Simulation summary

PBEsol on HSE06 geometries gives a Bi-on-Zr substitution (Bi(Zr)) in monoclinic zirconia (charge 0, spin 1/2, about C1 symmetry, nucleus: Bi with 7 O at 2.13 to 2.43 Å, part of the defect and with the most spin) (remark: this charge is never the stable one; the isotropic part lacks core polarization) an A_iso(²⁰⁹Bi) of 24529 MHz and a b for ²⁰⁹Bi (A∥ = a + 2b) of 19.4 MHz.